Calculated properties

A neutral Mo vacancy in W3Mo2Si10 (space group C2/m) (30-atom cell) was studied in r²SCAN, where its average outward relaxation of the first-neighbor shell around the defect equals -0.053 Å and its largest host-atom relaxation distance equals 0.081 Å.

Within r²SCAN, the (110) surface of ZrSSe (space group Imma) (8.0 Å film) is found to have a γ_surf of 0.52 J m⁻².

Cu substituting for Zn (site 4 of 5) in MgZn5O6 (space group P3m1) (1 in 15) was studied in GGA-PBEsol, where its lattice parameter a equals 3.246 Å, its length of lattice vector c equals 15.57 Å, its avg. dopant–NN distance (4 neighbors) equals 1.979 Å and its atomic volume change ΔΩ/Ω0 equals -0.169 %.

Within r²SCAN, a (001)-cut slab of OsSe2 (film thickness ~9 Å) is found to have an IP of 4.91 eV.

ZnIn2TeSe3 (space group Cm) was studied in PBE+D3(BJ), where its electron band mass equals 0.09 m0.

The (100) surface of VSnO4 (space group Cmmm) (9.7 Å film) was studied in GGA-PBEsol, where its γ_surf equals 1.20 J m⁻².

Neutral Te on the S site in Mo2SSeTe2 (space group P3m1) (24-site supercell, all Δμ = 0 relative to the elemental phases) was studied in DFT-LDA (remark: doubtful: it includes the strain energy of another functional's geometry), where its E_form equals 1.34 eV.

Within PBEsol+D3, neutral P on the As site (site 3 of 3) in ordered GaAs0.75P0.25 (space group Cm) (32-site supercell, all Δμ = 0 relative to the elemental phases) (remark: doubtful: it includes the strain energy of another functional's geometry) is found to have an E_form of -0.15 eV.

Ga substituting for B in hexagonal ReB2 (space group P63/mmc) (1 in 16) was studied in LAK, where its density of states N(E) averaged over approximately EF ± 0.4 eV equals 0.203 states/eV per atom.

Within GGA-PBE, a neutral vacant Pt site (5-fold site) in MoPt2Si3 (space group Pmc2_1) (24-site supercell, all Δμ = 0 relative to the elemental phases) (remark: doubtful: it includes the strain energy of another functional's geometry) is found to have an E_form of 2.21 eV.

Within PET-OMat-S (machine-learned potential), the (11-20) facet of In3Al2As4Sb (space group R3m) (4.3 Å thick film) is found to have a γ_surf of 0.37 J m⁻².

The (1 0 0) facet of IrCoSi2 (space group P2_1) (9.1 Å thick film) was studied in HSE, where its work function φ equals 4.81 eV.

In8Ga2PNAs8 (space group C2) was studied in HSE (remark: doubtful: it includes the strain energy of another functional's geometry), where its formation energy referenced to the Imm2 phases of In4GaPAs4 and In4GaNAs4 equals -8.985 meV atom⁻¹.

Within GGA-PBE, a neutral vacant C site (site 2 of 4) in VSi3C4 (space group P3m1) (periodic cell with 32 atoms) is found to have an average outward relaxation of the first-neighbor shell around the defect of -0.090 Å and a largest host-atom relaxation distance of 0.317 Å.

Within WC, the (0 0 1) facet of Al (6.0 Å thick film) is found to have a theoretical Eg of 0.00 eV. In experiments on bulk Al (Fm-3m), the band gap is 0 eV (a metal, no gap).

Within GGA-PBE, ZrTa2C3 (space group Immm) is found to have a density of states N(E) averaged over approximately EF ± 0.2 eV of 0.295 states/eV per atom.